First-principles data

We ran r²SCAN on orthorhombic Ba3SSe2 (No. 71) (+3% shear, axes [001] and [100]) and found that its directionally averaged hole effective mass (harmonic mean) is 0.564 m₀, its strain-induced change in total energy is 3.809 meV atom⁻¹ and its shear stress τ is 1.148 GPa.
When Ba3GeS4 (P4/mmm) is calculated with WC, the directionally averaged hole effective mass (harmonic mean) is 0.402 m₀.
We ran HSE06+D3 on alpha-krypton difluoride (No. 139) (under 2 GPa pressure) (remark: doubtful) and found that its directionally averaged hole effective mass (harmonic mean) is 2.660 m₀.
When scheelite-type strontium molybdate (under 4 GPa pressure) is calculated with vdW-DF2, the directionally averaged hole effective mass (harmonic mean) is 2.577 m₀.
We ran BLYP on rhombohedral CsIO3 (cesium iodate) (No. 160) (-2.4% biaxial strain in (0001), no Poisson relaxation) and found that its directionally averaged hole effective mass (harmonic mean) is 0.880 m₀, its strain-induced change in total energy is 4.171 meV atom⁻¹ and its mean in-plane stress (negative in compression) is -1.305 GPa.
We ran LDA on tetragonal bismuth oxide bromide ((001)-plane biaxial strain: -4.5%) (remark: doubtful) and found that its directionally averaged hole effective mass (harmonic mean) is 1.388 m₀.
When hexagonal NaCaLuH6 (No. 174) (+1.6% biaxial strain in (11-20), no Poisson relaxation) is calculated with r²SCAN (remark: doubtful), the directionally averaged hole effective mass (harmonic mean) is 1.376 m₀.
We ran PBEsol on rhombohedral KNaLiCu3P2 (No. 160) and found that its directionally averaged hole effective mass (harmonic mean) is 0.192 m₀, its isotropic shear modulus μ (Hill approximation) is 21.39 GPa, its Young's modulus E in the Hill approximation is 53.83 GPa, its elastic constant C11 is 71.09 GPa and its elastic constant C12 is 30.98 GPa.